DFT (r2SCAN) predicts that aluminum arsenide (AlAs) (space group F-43m, No. 216) (sheared along [11-2] on the (111) plane with hydrostatic pressure held at 4 GPa, remaining stresses relaxed, stress and strain referenced to the hydrostatically compressed crystal) has a relative volume change at 21% shear strain of -1.6 %, a relative volume change at 24.5% shear strain of -2.2 %, a relative volume change at 28% shear strain of -2.9 %, a relative volume change at 31.5% shear strain of -3.7 %, a relative volume change at 35% shear strain of -4.6 % and a relative volume change at 38.5% shear strain of -5.6 %.